Simulation summary

the vapor-phase ligand metathesis of TaH<sub>3</sub>(CH<sub>3</sub>O)<sub>2</sub> with BH<sub>3</sub> giving TaH<sub>4</sub>(CH<sub>3</sub>O) and BH<sub>2</sub>OCH<sub>3</sub> was studied in collision-limit rate theory on PBE0-D3(BJ)//ωB97X-D3(BJ) (remark: not checked against measurements; no saddle was found, and the real rate may be far lower; the pair may be trapped as a complex), where its log10 of an upper bound on the high-pressure-limit rate coefficient in cm³ molecule⁻¹ s⁻¹ at 100 °C equals -15.5, its log10 of an upper bound on the high-pressure-limit rate coefficient in cm³ molecule⁻¹ s⁻¹ at 200 °C equals -13.8, its log10 of an upper bound on the high-pressure-limit rate coefficient in cm³ molecule⁻¹ s⁻¹ at 300 °C equals -12.8 and its log10 of an upper bound on the high-pressure-limit rate coefficient in cm³ molecule⁻¹ s⁻¹ at 400 °C equals -12.0.
ethanethiol adsorbed on clean Ni(100) (molecular adsorption, coverage 1.04 nm⁻²) was studied in r2SCAN+rVV10 (remark: at best metastable, as a reacted form is lower in r2SCAN+rVV10), where its E<sub>def</sub>(surface) equals 0.15 eV, its energy cost of distorting the adsorbate from its free geometry to its adsorbed geometry equals 0.02 eV, its adsorbate-surface interaction energy E<sub>int</sub> at the adsorbed geometry equals -2.04 eV and its nonlocal correlation contribution to the adsorption energy (dispersion) equals -0.37 eV.
Within rev-vdW-DF2, a bilayer of GaSe-type GaInS2 (S-Ga-In-S from the bottom) on PtSe2 in AbC BaaB stacking (atomic planes listed from the bottom, A/B/C for anions, layers strained to share one in-plane unit cell) (remark: not checked against measurements) is found to have an electrostatic potential difference (vacuum above minus vacuum below) of -308.0 mV, a rigid-layer shear mode frequency of 15.8 cm-1 and a rigid-layer LBM frequency of 26.7 cm-1.
the gas-phase ion-pair formation e⁻ + As(NMe2)3 → As(NMe2)2⁻ + NMe2⁺ (rearranged) + e⁻ was studied in r2SCAN-D4//ωB97X-D3(BJ) (remark: not checked against measurements), where its thermodynamic threshold energy at 0 K equals 7.39 eV.
A H interstitial defect (H<sub>i</sub>) in B3 aluminum arsenide (net spin moment: 1 μB for charge 0, 0 μB for charge -1) was studied in HISS (remark: one charge is never the lowest (negative U); such values missed their lab check), where its accepting-mode phonon energy ħΩ for charge state 0, along the 0/-1 configuration coordinate equals 23 meV, its structural relaxation energy of the q = -1 state from the atomic positions of the q = 0 state equals 1.02 eV, its Huang–Rhys factor in charge state -1, starting from the geometry of charge state 0 equals 41, its accepting-mode phonon energy ħΩ for charge state -1, along the 0/-1 configuration coordinate equals 25 meV and its PL band width W(0 K) for electron capture by the 0 state equals 0.36 eV.
Within DFT-HSE06, atomic fluorine adsorbed on suspended monolayer 2H-WSe<sub>2</sub> subjected to 2% equibiaxial tension (remark: not checked against measurements) is found to have an E<sub>form</sub> (neutral, from F<sub>2</sub> gas) of -0.43 eV.
A Pt dopant on an In site (PtIn) in ordered In<sub>0.25</sub>Al<sub>0.75</sub>As (P-43m) (ordered phase of the alloy) was studied in DD-RSH-CAM (remark: spin-orbit coupling matters here, and is left out; less sure for a partly filled d or f shell; a charge may not be stable), where its ε(2+/+) − E<sub>v</sub> equals 0.00 eV, its E<sub>c</sub> − ε(2+/+) equals 2.26 eV, its ε(2-/3-) − E<sub>v</sub> equals 2.20 eV and its E<sub>c</sub> − ε(2-/3-) equals 0.06 eV.
Within r2SCAN-D4 on a saddle from the learned potential OrbMol-v2, the gas-phase ligand exchange Ir(EtCp)(cod) + AlH3 → IrH(cod) + AlH2(EtCp) (cod: 1,5-cyclooctadiene) (remark: not checked against measurements; DFT didn't confirm this saddle) is found to have an electronic energy of the transition structure in step 2 of the 2-step singlet mechanism referenced to the isolated reactants of -89.6 kJ/mol.
Within transition-state theory on r2SCAN+rVV10, one He atom in LaAlO<sub>3</sub> in the amorphous state (at one cell's bottleneck, in a ring of 1 Al, 3 La and 4 O atoms, centred 1.21 Å from the nearest atom of the undisturbed glass, closest contact He to O 2.15 Å) (remark: not checked against measurements; a learned potential made the glass; bonds of the glass change; the top is approximate, as no saddle converged; uncertain by an order of magnitude or more; a real film may be far more permeable) is found to have a log10 P at 25 °C for that cell (dilute-gas permeability P in mol/(m·s·Pa)) of -35.2, a log10 P at 200 °C for that cell (dilute-gas permeability P in mol/(m·s·Pa)) of -27.1 and a log10 P at 400 °C for that cell (dilute-gas permeability P in mol/(m·s·Pa)) of -23.0.
Within DFT-r2SCAN, a freestanding 0.42 nm (01-12) film of Pt<sub>2</sub>Al<sub>3</sub> (P-3m1) (6-layer slab) is found to have a density of states at the Fermi level of 0.414 states/(eV atom).
A complex of a F dopant on an O site and an Y dopant on a Hf site (FO–YHf) in zircon-type hafnium silicate (spin-1/2 center with charge +1, near-Cs symmetry) was studied in DFT-HSE06, where its net unpaired spin on all fluorine atoms combined equals 0.00 electrons, its net unpaired spin on all hafnium atoms combined equals -0.01 electrons, its net unpaired spin on all oxygen atoms combined equals 1.04 electrons, its net unpaired spin on all silicon atoms combined equals -0.02 electrons and its net unpaired spin on all yttrium atoms combined equals -0.01 electrons.
Within DFT-HSE06, interstitial O near the interfaces of Hf<sub>0.5</sub>Zr<sub>0.5</sub>O<sub>2</sub> on an interfacial SiO<sub>2</sub> layer on Si(001) (1.5 Å into the amorphous SiO2 from interface 3, the second interface of SiO2 with Hf0.5Zr0.5O2, bonded to 1 O + 1 Si at charge 0, bonded to 2 Si at charge -2) (remark: one site in one model) is found to have a total spin magnetic moment (q = -2) of 0.00 Bohr magnetons, a closest-neighbor bond length of the O atom, to Si, charge state -2 of 1.606 Å and a partial charge of the oxygen atom from intrinsic atomic orbitals, charge state -2 of -0.91 e.